With DFT-PBEsol, we obtain for the (100) surface of KNi2Se2 [I4/mmm] (7.8 Å film) a WF of 3.84 eV.

With DFT-PBE, we obtain for antifluorite sodium selenide [Fm-3m] a computed band-gap energy of 2.02 eV.